DFT-HSE06 run on BaSr2Zn (#123) finished: density of states within about 0.2 eV of the Fermi level = 0.956 states/eV per atom, mean Fermi velocity = 3.634 10⁵ m/s
SCAN+rVV10 run on Pd6InBi2, (10-10) film, about 13 Å thick (on the ordered crystal's own axes), with Ag for the outermost Pd finished: density of states within about 0.2 eV of the Fermi level = 0.436 states/eV per atom
DFT-r2SCAN run on (110)-oriented NbMo3 surface (#225), 8.9 Å film (remark: doubtful) finished: density of states within about 0.2 eV of the Fermi level = 0.714 states/eV per atom
vdW-DF-cx run on (110)-oriented Ti2Rh surface (#139), 4.3 Å film finished: density of states within about 0.2 eV of the Fermi level = 1.518 states/eV per atom